Calculated properties

When gaseous Cu(acac)(C2Me2) (name: (acetylacetonato)(2-butyne)copper) is calculated with r2SCAN-D4//ωB97X-D3(BJ) (remark: not checked against measurements), the vertical ionization potential is 7.43 eV. We ran B2GP-PLYP-D3(BJ)//ωB97X-D3(BJ) on gaseous RuOCl4 (name: tetrachlorooxoruthenium) (remark: not checked against measurements; this method's vertical and adiabatic electronic energies are in an impossible order, so at least one is poor) and found that its vertical ionization potential is 10.42 eV and its IE_ad (rearranged cation structure) is 10.69 eV.